DFT results

the aqueous cleavage of the Si-H bond of Si(CH3)3-H (a cluster model of hydrogen-rich SiC or SiCO) by F⁻, 3 further explicit waters, etchant at 1 mol/L, associative path
functional: ωB97M-V/C-PCM//B3LYP-D4
remark: this method missed its lab check
complexation free energy at 25 °C (reactant complex minus separated reactants): 38.5 kJ mol⁻¹
ΔG of TS1 for Si-F bond formation at 25 °C with respect to the separate reactants: 100.2 kJ mol⁻¹
free energy of intermediate 1 (adduct) at 25 °C with respect to the separated reactants: 94.7 kJ mol⁻¹
relative free energy of TS2 at 25 °C (Si-H cleavage, separated reactants taken as zero): 104.3 kJ mol⁻¹
relative Gibbs energy ΔG of INT2 (bond cleaved, incoming group bound to the central atom, 25 °C, separated reactants as zero): 82.3 kJ mol⁻¹
G_rel of the 3rd TS (H transfer, T = 25 °C, zero at separated reactants): 87.4 kJ mol⁻¹

near-interface Si dangling bond backed by three O, SiO₂ on Si₀.₅Ge₀.₅(001) strained to Si, 3.6 Å into the amorphous SiO2 from interface 2, total charge 0, reaction: Si-H + HCl → Si-Cl + H2
functional: r2SCAN+rVV10
remark: one path at one site in one model; the products have a lower arrangement; not checked against measurements
final-state energy relative to the isolated neutral passivated site and gas-phase HCl: -0.84 eV

slab model of the tetragonal Hf₀.₅Zr₀.₅O₂ (100) surface (P42/nmc, free-standing, 8 cation layers), clean (1×2) surface unit cell, Hf planes alternating with Zr planes, indexed to a 3.6 × 3.6 × 5.2 Å bulk cell
functional: r2SCAN+rVV10
remark: not checked against measurements; it may have no barrier to the lower form; only metastable; the k-mesh can miss a band edge
EA (bulk band edge, higher-vacuum-level surface): 2.31 eV
E_vac − E_CBM(bulk) at the face with the lower vacuum level: 1.93 eV

pristine Ru(0001), surface Ru atom (bonded to 9 Ru, and to Si of the adsorbate; level with the adsorbate-free surface's top heavy atom) beside the adsorbed product of the step SiCl4 → SiCl3* + Cl*, coverage = 0.99/nm2
functional: PBEsol ΔSCF on r2SCAN+rVV10 geometries
remark: its lab check passed, but had no case like this; the product may have lower forms
BE(Ru 3d5/2) relative to the Fermi edge with single-line experimental calibration: 279.68 eV
Ru 3d5/2 binding energy shift relative to the substrate peak: -0.31 eV